First-principles data

In₂Pd₃NiY₂ (P4̄m2) by r²SCAN -> formation energy -0.73 eV/atom
AsHCl₂ (P2₁2₁2₁) by r2SCAN+D4 -> formation energy -0.55 eV/atom